First-principles data

C5H4ClNO [Fdd2] / r2SCAN+rVV10 / electron density of states mass: 5.2 m_e / effective density of conduction states at 300 K: 2.9e+20 per cm³ / distance to the next conduction band: 0.00 eV / hole mass: 19 m_e / hole density of states mass: 17 m_e / effective density of valence states at 300 K: 1.7e+21 per cm³